DFT results

| crystal | symmetry | case | functional | remark | result |
|---|---|---|---|---|---|
| InGeSb | P63mc | - | DFT-PBEsol | - | N(E) within ~0.2 eV of E<sub>F</sub> 0.407 states/eV per atom |
| Sr<sub>2</sub>CuH<sub>6</sub> | #164 | - | DFT (LDA) | - | N(E) within ~0.2 eV of E<sub>F</sub> 0.192 states/eV per atom |
| SrLa<sub>2</sub>TiO<sub>6</sub> | #148 | - | hybrid DFT (HSE06) | - | formation energy from the elements -3.35 eV per atom |
| LaIn<sub>2</sub>BiSe<sub>4</sub> | #10 | - | PBE0 | - | onset of the high-absorption region (α ≥ 10/μm) 2.174 eV; optical reflectivity at a wavelength of 589 nm 37.93 %; refractive index at a wavelength of 589 nm 4.174; 589 nm extinction coefficient 0.356; refractive index at a wavelength of 193 nm 1.189; 193 nm extinction coefficient 2.321 |
| Sn<sub>5</sub>Se<sub>6</sub> | #12 | - | DFT (r2SCAN) | - | atomic volume 27.7 Å³ per atom |
| CrNi<sub>5</sub>C<sub>2</sub>N<sub>2</sub> | #8 | P = 3 GPa | DFT (r2SCAN) | - | calculated band gap 0.00 eV |
| Ta<sub>6</sub>MoW<sub>4</sub>Ni | #44 | - | DFT (r2SCAN) | - | density 16.64 g/cm³; nearest-neighbor distance averaged over all atoms 2.762 Å; unit-cell parameter b 6.400 Å; c 13.60 Å; mean distance d<sub>avg</sub> of the 8 nearest atoms from the Ni site 2.779 Å |
| Co<sub>6</sub>Sn<sub>5</sub>Al | #65 | - | DFT (r2SCAN) | - | density 9.213 g/cm³; nearest-neighbor distance averaged over all atoms 2.633 Å; length of lattice vector a 4.338 Å; unit-cell parameter b 13.12 Å; c 6.169 Å; mean distance d<sub>avg</sub> of the 8 nearest atoms from the Sn site 2.676 Å |
| SrCuMnGe<sub>2</sub> | #119 | under uniaxial strain of +3% in the [001] direction | DFT (LDA) | - | strain energy E<sub>s</sub> 3.474 meV atom⁻¹; uniaxial stress (+ tensile, − compressive) 1.893 GPa |
| Au<sub>3</sub>AgIn<sub>3</sub>Bi<sub>2</sub> | #20 | - | BLYP | - | N(E) within ~0.4 eV of E<sub>F</sub> 0.371 states/eV per atom |
| Nb<sub>6</sub>MoCo | #47 | - | MACE-MPA-0 (machine-learned potential) | without LO-TO splitting | maximum zone-center phonon frequency (no LO-TO splitting) 227 cm^-1 |
| CrBi<sub>4</sub>Te<sub>7</sub> | #12 | (010)-plane biaxial strain: +1.6% | DFT (LDA) | - | net magnetic moment μ 0.33 μB per atom |
| Mg3HgS2Se2 | R3m | - | DFT (r2SCAN) | - | formation energy from the elements -1.19 eV per atom |
| IrCo2Pd2 | P4/n | - | BEEF-vdW | - | N(E) within ~0.4 eV of E<sub>F</sub> 1.256 states/eV per atom; spin polarization near the Fermi level -26.96 %; maximum local spin moment 1.871 μB |
| B<sub>5</sub>N<sub>3</sub>As<sub>2</sub> | #8 | (001)-plane biaxial strain: +2% | GFN1-xTB (tight binding) | - | strain energy E<sub>s</sub> 10.99 meV atom⁻¹; average in-plane normal stress (+ tensile, − compressive) 9.797 GPa |
| MgNb2O5 | Cmcm | - | DFT (r2SCAN) | - | atomic volume 12.4 Å³ per atom |